* non-crystalline In–Ga–Zn oxide with [In]:[Ga]:[Zn] = 3:2:1, H atom (neighbours Zn at 1.77 Å (which has 4 O), In at 1.85 Å (5 O); nearest O at 2.52 and 2.54 Å) at interstitial H (charge -1; as H on metal; nearest metals Zn at 1.8 Å, In at 1.8 Å, In at 2.7 Å, Zn at 3.3 Å and Zn at 3.3 Å): LAK on r²SCAN geometries (remark: such values missed their lab check, which had only other elements; a learned potential made the glass; usually not the lowest form at this charge) ²H QCC (C_Q) 0.059 MHz, quadrupolar asymmetry 0.32
* O vacancy with added Cl near the interface of orthorhombic HfO2(100) on amorphous SiO2, in orthorhombic HfO2, 0.3 Å from interface 1: r²SCAN (remark: one site in one model; the passivant doesn't stay bonded at the defect; includes a wider rearrangement of the stack; its depth differs with its charge; the same calculation in HSE06 missed its lab check) Et − EV (+3/+1, o-HfO2) 0.68 eV
* 4H-SiC, P–vacancy defect pair (P_Si–V_Si), hexagonal and quasi-cubic Si sites, net spin 3 μB at charge 0 and 2 μB at charge -1, metastable configuration at charge -1: DD-r²SCAN (remark: the spin is unsure) acceptor ionization energy (0/1-) 2.01 eV, Ec − ε(0/1-) 1.49 eV
* non-crystalline In–Ga–Zn oxide with [In]:[Ga]:[Zn] = 5:1:3, O atom (bonded to 4 In; 3.85 Å from the defect) at interstitial H (charge +1; as a hydroxyl; nearest metals In at 2.5 Å, In at 2.6 Å, Zn at 2.6 Å, In at 2.7 Å and Zn at 2.7 Å): r²SCAN (remark: not checked against measurements; a learned potential made the glass; without the cell's charged background, about 0.2 eV higher per unit of positive charge; with the core hole its sign may differ) initial-state O 1s core-level shift (CLS) from the mean O binding energy in the defect-free film 0.31 eV, initial-state O 1s core-level shift (CLS) from the same atom's binding energy in the pristine structure 0.17 eV
* V_O–2H complex near the SiO2/GaN(1-100) interface, distance from interface 1 into the amorphous SiO2: 0.7 Å: r²SCAN (remark: one site in one model; includes a wider rearrangement of the stack; the same calculation in HSE06 missed its lab check) E(+2/0) − EV, with EV of GaN 1.79 eV
* non-crystalline In–Ga–Zn oxide with [In]:[Ga]:[Zn] = 1:3:6, Zn atom (bonded to 4 O; 2.11 Å from the defect) at an O vacancy (charge +2; the missing O was bonded to 4 Zn; nearest metals Zn at 2.1 Å, Zn at 2.6 Å, Zn at 2.8 Å, Zn at 2.9 Å and Ga at 3.5 Å): HSE06 on r²SCAN geometries (remark: such values missed their lab check; a learned potential made the glass) electric quadrupole interaction constant C_Q(⁶⁷Zn) 30.3 MHz
* solid Co(C15H23Si2)(cod) (C15H23Si2 has SMILES C[Si](C)(C)c1cc([Si](C)(C)C)[c-]2ccccc12), molecular solid crystallizing in P21/c, primitive cell containing 4 formula units: r²SCAN+rVV10//rev-vdW-DF2 (remark: the same calculation in rev-vdW-DF2 missed its lab check on differences between like compounds) static sublimation energy without vibrational contributions 140.8 kJ/mol, sublimation enthalpy at 298 K, estimated as the static lattice energy magnitude minus 2RT 135.8 kJ/mol
* Hf0.5Zr0.5O2/SiO2 on Si(001), Si atom (bonded to 4 O at 1.59 to 1.62 Å; 3.5 Å from the defect's centre; 1.7 Å into the amorphous SiO2 from the SiO2/Hf0.5Zr0.5O2 interface nearest the channel's lower face) at an O vacancy (charge +2; 0.9 Å into the amorphous Hf0.5Zr0.5O2 from the SiO2/Hf0.5Zr0.5O2 interface nearest the channel's lower face) in a stack: PBEsol ΔSCF on HSE06 geometries (remark: atoms' shifts narrowly missed their lab check; one small model of the interface; includes a wider rearrangement of the stack; atoms move off their sites; the frozen core made Si's shifts 12% too large in test molecules) Si 2p binding energy shift with respect to the same atom without the defect -0.17 eV, contribution of initial-state effects to the silicon 2p XPS shift compared with the same atom without the defect -0.31 eV, contribution of final-state screening to the silicon 2p XPS shift compared with the same atom without the defect 0.14 eV
* Ge(111) with a full monolayer of Cl in on-top sites, band of the Ge-Cl stretch of Cl bonded to Ge (9 modes per cell), in-plane cell area of 1.2 nm²: r²SCAN+rVV10 harmonic frequency ω of the band's lowest-frequency mode 401 cm⁻¹, maximum harmonic wavenumber among the band's modes 435 cm⁻¹
* SiH3CH3* → SiH2CH3* + H* step on Ni/Si-terminated NiSi(111) carrying 1.9 preadsorbed acetylacetonate (acac) ligands per nm², 1.54 nm² cell, acac: acetylacetonate: harmonic transition-state theory on RPBE//rev-vdW-DF2 log10 of the reverse rate constant in s⁻¹ at 300 °C, per site at unit coverages 2.2, log₁₀ of the reaction probability per gas-surface collision at 300 °C, without blocking by the layer -9.6
* the aqueous equilibrium [Hg(C2H5NO2)(OH)]⁺ + H2O ⇌ [Hg(C2H4NO2)(OH)(H2O)] + H⁺, ligand, in any protonation state: glycinate: ωB97M-V/C-PCM//B3LYP-D4 with no outer waters and a literature proton hydration energy (remark: the same calculation in ωB97M-V/SMD missed its lab check) acid dissociation constant (pKa) at 25 °C -1.0
* TiSi2 [Fddd], free-standing 3.09 nm thick (010) film, with a the shortest axis and c the longest, 45 atomic layers, both faces Si-terminated and cut 0.72 Å above the next Ti layer, 300 K, current along [100], by projection on atomic spheres: r²SCAN relative contribution of atomic layer 1 from the top (silicon) to the ballistic conductance 0.9 %, relative contribution of atomic layer 2 from the top (titanium) to the ballistic conductance 6.5 %, relative contribution of atomic layer 3 from the top (silicon) to the ballistic conductance 0.8 %, relative contribution of atomic layer 4 from the top (silicon) to the ballistic conductance 0.6 %, relative contribution of atomic layer 5 from the top (titanium) to the ballistic conductance 5.0 %, relative contribution of atomic layer 6 from the top (silicon) to the ballistic conductance 0.5 %
* elementary step CH3CH2I* → CH3CHI* + H* on C6H6-covered Mo(110) with 1.7 preadsorbed C6H6 per nm², in-plane cell area 1.75 nm²: r²SCAN+rVV10//rev-vdW-DF2 (remark: the same calculation in rev-vdW-DF2 missed its lab check on clean surfaces' barriers; only an estimate, as no saddle converged; a reactant or product has no intact minimum; further bonds break past the saddle) forward barrier Ea,fwd, referenced to the adsorbed reactant 0.12 eV
* gaseous Hf(NH2), name: amidohafnium: binary-encounter-Bethe (BEB) theory on G0W0 levels//ωB97X-D3(BJ) (remark: not checked against measurements) maximum total EI cross section 10.2 Å², electron kinetic energy at the ionisation cross-section peak (E_peak) 52 eV
* β-Si3N4(0001) with 6.0 NH2/nm² and 6.0 NH/nm², band of the bend of NH bonded to two Si (the higher in wavenumber of 2 such; one mode per cell) at the reacting site before the step N-H* + Ru(EtCp)(dmpd) → N-Ru(EtCp)* + Hdmpd (dmpd = 2,4-dimethylpentadienyl), in-plane cell area of 1.5 nm²: rev-vdW-DF2 (remark: such values missed their lab check in r2SCAN+rVV10) wave number (harmonic) 1188 cm⁻¹
* am-In2O3, In atom (with a share of the trapped electrons; neighbours O at 2.07, 2.11, 2.26 and 2.28 Å; nearest metal In at 3.14 Å; 1.95 Å from the defect) at an O vacancy (charge 0; the missing O was bonded to 4 In; nearest metals In at 2.0 Å, In at 2.2 Å, In at 2.5 Å, In at 2.5 Å and In at 3.4 Å): HSE06 on r²SCAN geometries (remark: such values missed their lab check, which had only other elements; a learned potential made the glass; it may ionize in a larger cell) ¹¹⁵In nuclear quadrupole coupling constant (C_Q) -215 MHz, quadrupolar asymmetry 0.38
* γ-InSe (R3m) doped with As on 3.12% of the Se sites (5.3×10²⁰ cm⁻³), bulk, supercell with neutral dopants, site next to 3 In in the lower (−z) half-layer, fixed undoped r2SCAN+rVV10 lattice, Wyckoff site symmetry 3m, spin-orbit coupling omitted: TASK on r²SCAN+rVV10 geometries (remark: not checked against measurements; another form is close in energy, and other methods may prefer it) Fermi level penetration into the valence band (rigid bands of the pure host, same hole density) 0.325 eV, rigid-band density of states at the Fermi level of the undoped host at the same hole concentration 2.8e+21 per eV per cm³
* non-crystalline In–Ga–Zn oxide with [In]:[Ga]:[Zn] = 1:1:4, O atom (bonded to 1 Ga and 3 Zn; 3.33 Å from the defect) at an O vacancy with one H 4.2 Å away (charge -1; as H on metal; the missing O was bonded to 4 Zn; the metals nearest to the vacant site are Zn at 1.5 Å, Zn at 1.7 Å, In at 2.1 Å, Zn at 2.7 Å and Zn at 3.3 Å): r²SCAN (remark: such values missed their lab check; a learned potential made the glass; it may ionize in a larger cell; metals trap two of the electrons, and in HSE06 such forms are almost never as stable as charge +1) C_Q (e²qQ/h) of ¹⁷O 2.85 MHz, quadrupolar asymmetry 0.52
* clean low-quartz SiO2(0001) terminated by siloxane bridges, band of the Si-O stretch of O bonded to Hf and Si (mixed with the Hf-O stretch of O bonded to Hf and Si; one mode per cell) at the reacting site after the step Hf(NEtMe)4 → Hf(NEtMe)3* + NEtMe*, in-plane cell area of 1.4 nm²: r²SCAN+rVV10 (remark: not checked against measurements; the product may have lower forms) IR intensity per cell from the dynamic dipole normal to the surface 190 km/mol
* gaseous ZrCl3(hfac), name: trichloro(hexafluoroacetylacetonato)zirconium: binary-encounter-Bethe (BEB) theory on Hartree-Fock orbitals with an ωB97M-V threshold (remark: not checked against measurements) electron-impact ionisation rate coefficient for Maxwellian electrons at kT = 2 eV 2.2e-16 m³/s, electron-impact ionisation rate coefficient for Maxwellian electrons at kT = 3 eV 2.5e-15 m³/s, electron-impact ionisation rate coefficient for Maxwellian electrons at kT = 5 eV 2.1e-14 m³/s, electron-impact ionisation rate coefficient for Maxwellian electrons at kT = 10 eV 1.3e-13 m³/s
* non-crystalline In–Ga–Zn oxide with [In]:[Ga]:[Zn] = 1:1:2, O atom (neighbours Ga at 1.87 Å (which has 4 O), Zn at 2.00 Å (4 O), In at 2.04 Å (4 O); 2.48 Å from the defect) at an O vacancy (charge +2; the missing O was bonded to 1 In, 1 Ga and 1 Zn; nearest metals In at 2.2 Å, Ga at 2.3 Å, Zn at 2.4 Å, Zn at 3.2 Å and Zn at 3.3 Å): HSE06 ΔSCF on r²SCAN geometries (remark: not checked against measurements; a learned potential made the glass; without the cell's charged background, about 0.2 eV higher per unit of positive charge) ΔBE(O 1s) relative to the O mean in the defect-free film 0.40 eV
* amorphous In-Ga oxide (In:Ga = 2:1), O atom (of a hydroxyl; neighbours Ga at 2.18 Å (which has 6 O), In at 2.22 Å (5 O), In at 2.45 Å (6 O); H at 0.967 Å; 0.97 Å from the defect) at an O vacancy holding two H (charge +2; as one H on metal and a hydroxyl; the missing O was bonded to 2 In and 1 Ga; nearest metals Ga at 1.9 Å, In at 2.2 Å, In at 2.2 Å, In at 3.4 Å and In at 3.7 Å): r²SCAN (remark: such values missed their lab check; a learned potential made the glass) C_Q (e²qQ/h) of ¹⁷O -6.54 MHz, quadrupolar asymmetry 0.49
* IrO2 [P42/mnm], Zn solute, element-rich limits at μi = μi(pure element) or where a vacancy formation energy reaches zero, other compounds neglected: optB86b-vdW on r²SCAN geometries (remark: the same calculation in r2SCAN missed its lab check; this route is in doubt) Q (V_Ir mechanism, equilibrium, Ir-rich, from the most stable site) 7.10 eV, equilibrium Ea for Ir-vacancy-assisted diffusion from the ground-state site, O-rich 4.26 eV
* Ga3AlP4 [P-43m], interstitial F (F_i), alloy with an ordered atomic arrangement: DD-RSH-CAM (remark: a lower state may be missing; this method missed its lab check) ε(1+/1-) − Ev 0.56 eV, Ec − ε(1+/1-) 1.81 eV